Crystal; Space group; System; Functional; Remark; Result
SiC; #186; cleavage along the (01-12) plane, 4H phase, two C-terminated surfaces formed by splitting a single atomic layer between them; HSE06 on r²SCAN geometries; "not checked against measurements; may depend on the slab's thickness"; relaxed work of separation (both faces together, in the 1×1 cell) 6.93 J/m²
Rh; #225; (111) cleavage with Al replacing Rh atoms at the fracture plane, Al areal density 4.0 nm⁻², i.e. 1 per 4 in-plane primitive cells, uncharged cell, interlayer spacing 2.19 Å at the cut; RPBE on rescaled r²SCAN geometries; not checked against measurements; relaxed work of separation (both faces together) 3.64 J/m²
Cu; #225; (100) cleavage with Sb replacing Cu atoms at the fracture plane, Sb areal density 3.92 nm⁻², i.e. 1 per 4 in-plane primitive cells, uncharged cell, interlayer spacing 1.79 Å at the cut; RPBE on rescaled r²SCAN geometries; not checked against measurements; relaxed work of separation (both faces together) 1.588 J/m²
InSb; F-43m; cleavage on the (110) plane, cut between atomic planes 2.32 Å apart, with In and Sb outermost on both sides; HSE06 on r²SCAN geometries; not checked against measurements; relaxed work of separation (both faces together, in the 1×1 cell) 0.848 J/m²